Simulation summary

Within ωB97M-V//ωB97X-D3(BJ), gaseous AuMe(N2) (name: (dinitrogen)(methyl)gold) is found to have a C 2p character of the orbital vacated on vertical ionization of 39 %, an Au 6s character of the orbital vacated on vertical ionization of 39 %, an Au 5d character of the orbital vacated on vertical ionization of 17 % and a √⟨r²⟩ of the orbital emptied upon vertical ionization of 1.6 Å.
gaseous HfCp(OH)3 (name: (cyclopentadienyl)trihydroxohafnium) was studied in ωB97M-V//ωB97X-D3(BJ), where its C 2p character of the orbital vacated on vertical ionization equals 83 %, its O 2p character of the orbital vacated on vertical ionization equals 8 %, its Hf 5d character of the orbital vacated on vertical ionization equals 6 % and its √⟨r²⟩ of the orbital emptied upon vertical ionization equals 1.9 Å.